DFT results

When the decomposition step of surface-bound cyclic C(CH2)CHCHCHCH to cyclic C(CH)CHCHCHCH plus adsorbed H on Ir(111) is calculated with rev-vdW-DF2 (remark: not checked against measurements), the Δ_rE for separately adsorbed species is 0.59 eV.